TiSiO₄ (titanium orthosilicate) [Cmmm] (+1.5% biaxial strain in the (001) plane) was studied in GGA-PBEsol (remark: doubtful), where its lowest zone-center optical phonon frequency (negative if imaginary) equals -34.48 cm⁻¹ and its mean electronic dielectric constant ε_∞ equals 5.801.
half-Heusler NbRuSb [F-43m] was studied in GGA-PBE, where its lowest zone-center optical phonon frequency (negative if imaginary) equals 180.2 cm⁻¹.
CaZrO₂F₂ [R3m] was studied in SevenNet-0 (machine-learned potential), where its lowest zone-center optical phonon frequency (negative if imaginary) equals 136.3 cm⁻¹.
Pb₄SSe₃ [Pmm2] was studied in rev-vdW-DF2, where its lowest zone-center optical phonon frequency (negative if imaginary) equals 14.62 cm⁻¹.
V₃P₂Se₃ [P-62m] was studied in SevenNet-0 (machine-learned potential), where its lowest zone-center optical phonon frequency (negative if imaginary) equals -134.2 cm⁻¹.
InTe (indium(II) telluride) [P-6m2] was studied in PBE+D4, where its lowest zone-center optical phonon frequency (negative if imaginary) equals 10.10 cm⁻¹.
Within GGA-PBE, Ge₂ZrTiO₆ [Pmm2] is found to have a lowest zone-center optical phonon frequency (negative if imaginary) of -157.3 cm⁻¹.
AlBN₂ [R3m] (+2% biaxial strain in the (0001) plane) was studied in GGA-PBEsol, where its lowest zone-center optical phonon frequency (negative if imaginary) equals 300.0 cm⁻¹.
LiC [Immm] (-1.5% biaxial strain in the (100) plane) was studied in GGA-PBE, where its lowest zone-center optical phonon frequency (negative if imaginary) equals 282.5 cm⁻¹, its mean electronic dielectric constant ε_∞ equals 3.353 and its zero-frequency electronic refractive index (directional average) equals 1.831.
Within r²SCAN, a sheet of W2Se3S is found to have a lowest zone-center optical phonon frequency (negative if imaginary) of 104.6 cm⁻¹.
KNa₂AuO₂ [I4mm] was studied in PBEsol+D4, where its lowest zone-center optical phonon frequency (negative if imaginary) equals 98.73 cm⁻¹.
R8 elemental silicon (+0.5% uniaxial strain along [0001]) was studied in Stillinger-Weber (force field), where its lowest zone-center optical phonon frequency (negative if imaginary) equals 116.9 cm⁻¹.
A nanosheet of WMoSe₄ (-0.75% uniaxial strain in its plane, at right angles to a shortest lattice vector) was studied in GGA-PBEsol, where its lowest zone-center optical phonon frequency (negative if imaginary) equals 104.1 cm⁻¹.
Within RPBE+D3, InAlSb₂ [P-4m2] is found to have a lowest zone-center optical phonon frequency (negative if imaginary) of 48.57 cm⁻¹.
GaAlO₃ [R-3] was studied in PET-MAD-S 1.6+D3(BJ) (machine-learned potential), where its lowest zone-center optical phonon frequency (negative if imaginary) equals 185.3 cm⁻¹.
β-tin Ge [I41/amd] was studied in PET-OMat-S (machine-learned potential), where its lowest zone-center optical phonon frequency (negative if imaginary) equals 91.87 cm⁻¹.